BaZnIn4 (P21/m), Sr substituting for Ba, 1 in 4 | HSE | D(E) averaged from about 0.4 eV below to about 0.4 eV above EF 0.359 states/eV per atom
Nb2GaC MAX phase, As on the Ga site (AsGa), 1 in every 8 substituted | PET-MAD-S 1.6 (machine-learned potential) | ΔE_sub -0.09 eV
V2CrPd (Ama2, #40) | GGA-PBEsol | atomic volume 13.1 Å³ per atom
KCuC2 (P42/mmc, #131), Ba on the K site (BaK), 1 in every 8 substituted | HSE | calculated widest DOS gap near the Fermi level EF 2.860 eV | calculated highest occupied to lowest unoccupied eigenvalue gap 0.000 eV